A surface Ru atom (bonded to 2 H and 9 Ru; level with the adsorbate-free surface's top heavy atom; one of 2 alike) beside reacted NH2 (turned into NH3 (with H from the slab, on Ru)) on H-covered Ru(0001) (θ = 1 ML, fcc sites) (coverage 0.99 per nm²) was studied in r2SCAN+rVV10 (remark: other products may be lower), where its shortest bond length Ru-H equals 1.87 Å, its longest bond length Ru-H equals 1.89 Å, its shortest bond length Ru-Ru equals 2.57 Å and its longest bond length Ru-Ru equals 2.71 Å.